r2SCAN+rVV10 gives MnSnS3 in R3m, No. 160 a mean density of states in a window of roughly ±0.2 eV centred on E_F of 0.273 states/eV per atom, a near-E_F spin polarization of 71.86 % and a maximum atom-resolved spin moment of 3.454 Bohr magnetons.
DFT (LDA) predicts that Ag (silver) in R-3m, No. 166 (-1.5% [1-100] uniaxial strain) has a mean density of states in a window of roughly ±0.2 eV centred on E_F of 0.280 states/eV per atom, a mean Fermi speed of 13.18 10⁵ m/s and a longitudinal stress in uniaxial tension (+) or compression (−) of -1.948 GPa.
DFT-r2SCAN gives NbTaSeTe3 in P3m1, No. 156 a mean density of states in a window of roughly ±0.2 eV centred on E_F of 0.938 states/eV per atom.
DFT-PBEsol gives SrFe2TiO6 in R32, No. 155 (remark: not the ground state) a mean density of states in a window of roughly ±0.2 eV centred on E_F of 0.486 states/eV per atom and a maximum atom-resolved spin moment of 2.469 Bohr magnetons.
DFT-PBE predicts that K2PdF4 (potassium tetrafluoropalladate(II)) in I4/mmm, No. 139 (in the K2NiF4 lattice) has a mean density of states in a window of roughly ±0.2 eV centred on E_F of 0.272 states/eV per atom.
optB88-vdW gives YNbSe4 in P-6m2, No. 187 a mean density of states in a window of roughly ±0.2 eV centred on E_F of 1.254 states/eV per atom.
DFT-PBEsol predicts that Cd4MnSe5 in R3m, No. 160 (remark: doubtful: the average over energy may be far from the value at the Fermi level itself, and can even change the other way) has a mean density of states in a window of roughly ±0.2 eV centred on E_F of 0.011 states/eV per atom.
DFT-PBE predicts that an ultrathin sheet of SnMoSe4 has a mean density of states in a window of roughly ±0.2 eV centred on E_F of 0.352 states/eV per atom.